Computed values

HISS run on HfSiO4 (I41/amd), Sn on Hf's site, net spin 0 μB at charge 0 and 1 μB at charge -1 (remark: one charge is never the lowest (negative U); such values missed their lab check) finished: FWHM at 0 K of the luminescence from hole capture by a centre of charge -1 = 0.68 eV
DD-RSH-CAM + a hydrogenic model with r²SCAN's band mass run on galena (lead sulfide) (#225), Pb-site Sc (ScPb) (remark: spin-orbit coupling matters here, and is left out; less sure for a partly filled d or f shell; this method missed its lab check) finished: E(+/0) - E_VBM = 0.59 eV, E_CBM - E(+/0) = 0.00 eV
LAK on r²SCAN geometries run on amorphous InGaZnO_x (In/Ga/Zn molar ratio 2/1/2), O atom (bonded to 2 In and 1 Zn; 3.12 Å from the defect) at an O vacancy with one H 2.2 Å away (charge -1; as H on metal; the missing O was bonded to 1 In and 3 Zn; the metals nearest to the vacant site are Zn at 1.5 Å, In at 1.9 Å, Zn at 2.4 Å, Zn at 2.5 Å and Zn at 3.7 Å) (remark: such values missed their lab check; a learned potential made the glass; metals trap two of the electrons, and in HSE06 such forms are almost never as stable as charge +1) finished: ¹⁷O NMR quadrupolar coupling parameter C_Q = 4.08 MHz
PBE0-D3(BJ) on r²SCAN+rVV10 geometries run on amorphous Nb2O5 network, reaction Nb-O + H2S → Nb-SH + H-O of one molecule with one Nb-O bond, attack at the Nb of one NbO5 unit, 2.01 Å bond taken as typical, leaving O shared by 2 Nb with a bridging angle of 141° (remark: a learned potential made the glass; the attacked bond doesn't fully break) finished: theoretical band gap E_g at Γ for the transition structure = 4.19 eV, theoretical product-state energy gap of the cell at the Gamma point = 3.51 eV
PBEsol run on Cu (copper) (#225), random distribution of Cl on the Cu sublattice, concentration of 12.0 per 100 host sites (remark: the lattice partly rebuilt itself on relaxing; a cell changed shape, which a film might not allow) finished: root-mean-square displacement of atoms from their ideal lattice positions = 1.09 angstrom, largest principal strain against the perfect crystal at equal volume, in any cell, uncertain by up to 2 points = 13.4 %
B3LYP-D4/C-PCM run on first transition state in the aqueous cleavage of the Si-O bond of SiF-O at a bridgehead of the cage Si(OSiH2O)3SiH (a cluster model of SiO2) by HF with H3O⁺, 3 further explicit waters, etchant at 1 mol/L, its parts already together, associative path; at this point: Si-F forms and H transfer finished: d(Si–O) for the bond to the leaving group = 1.634 angstrom, imaginary-mode frequency ν_i (magnitude) = 148 1/cm, d(Si–F) of the forming bond = 2.139 angstrom, ∠(incoming group···central atom–leaving group) = 83 °
harmonic transition-state theory on RPBE//rev-vdW-DF2 run on reaction Rh(CH2CHCHCH2)(Cp)* → Rh(CH2CHCCH2)(Cp)* + H* on Rh(211) precovered with 7.9 NH per nm², cell cross-section 1.78 nm^2 (remark: may be too fast, as any rise to the separated fragments isn't counted; the reactant is unbound in this method, so this means little) finished: 200 °C forward rate constant, log10(k/s⁻¹) = -11.2, 300 °C forward rate constant, log10(k/s⁻¹) = -7.1, 400 °C forward rate constant, log10(k/s⁻¹) = -4.3
DD-PBE0 on HSE06 geometries run on hexagonal lanthanum oxide, F–vacancy complex (FO–VO), charge -3, spin 1, on the O site with 6 La at a mean 2.73 Å and the O site with 4 La at a mean 2.39 Å, about C1 symmetry, nucleus: La with 6 O at 2.41 to 2.94 Å, 3.71 Å from the atom with the most spin (remark: the ground state is unsure) finished: net spin within the atom's Voronoi cell = 0.109 electrons